First-principles data

Within r²SCAN+rVV10, the etch step *Zr + *OH + HI(g) → *Zr-I + H2O(g) (HI turning OH into H2O) on hydroxylated m-ZrO$_2$(001), bridging OH 7.5 nm⁻² (1.07 nm² cell) (remark: so low a frequency is only rough) is found to have a lower bound on the transition state's imaginary frequency of 93 cm-1.

The $\mathrm{F_{O}}$–$\mathrm{H_{i}}$ complex in sapphire (aluminum(III) oxide) (net spin 0 μB at charge +2 and 1 μB at charge +1, in a metastable form at charge +2) was studied in DD-r²SCAN + one-dimensional multiphonon theory with HSE06 coupling (remark: one charge is never the lowest (negative U); the pair isn't bound at some charges; one vibration describes it poorly; from an extrapolated curve; other routes probably dominate; such values missed their lab check badly, and real capture can be far faster), where its direct multiphonon capture cross-section at 300 K (electron capture at charge +2) equals 1.5e-14 cm².